The (1 0 0) facet of TiCo5 (Cmmm) (slab thickness = 3.5 Å) was studied in BEEF-vdW (remark: doubtful: it includes the strain energy of another functional's geometry), where its surface energy per unit area equals 2.41 J/m2.
The (0 1 0) facet of CdTe (Pbca) (slab thickness = 4.6 Å) was studied in HSE06, where its surface energy per unit area equals 0.14 J/m2.
The (1 0 0) facet of Sr2CuGaO3S (P4/nmm) (slab thickness = 5.8 Å) was studied in HSE12 (remark: doubtful: it includes the strain energy of another functional's geometry), where its surface energy per unit area equals 0.98 J/m2.
Within PBEsol, the (1 0 0) facet of AuCu2Zn (I4/mmm) (slab thickness = 7.5 Å) is found to have a surface energy per unit area of 1.46 J/m2.
Within r2SCAN, the (1 0 0) facet of VO (P4/nmm) (slab thickness = 4.2 Å) is found to have a surface energy per unit area of 1.45 J/m2.
The (1 1 0) facet of chalcopyrite ZnSiSb2 (slab thickness = 6.4 Å) was studied in r2SCAN, where its surface energy per unit area equals 0.63 J/m2.
Within LDA, the (1 0 0) facet of Ag7Cu2 (P-1) (slab thickness = 9.3 Å) (remark: doubtful: it includes the strain energy of another functional's geometry) is found to have a surface energy per unit area of 1.64 J/m2.
The (010) surface of Pb3SSe2 (P21/m) (8.5 Å film) was studied in LDA (VWN) (remark: doubtful: it includes the strain energy of another functional's geometry), where its surface energy per unit area equals 0.45 J/m2.